DFT results

Mg2HgSeTe2 (P3m1), on the lattice of Cd2HgSeTe2 | GGA-PBEsol (remark: without LO-TO splitting) | maximum zone-center phonon frequency (no LO-TO splitting): 259 cm⁻¹
Si3Ge2Sn (P3m1), +3.6% equibiaxial strain in (0001) | GFN1-xTB (tight binding) (remark: without LO-TO splitting) | maximum zone-center phonon frequency (no LO-TO splitting): 367 cm⁻¹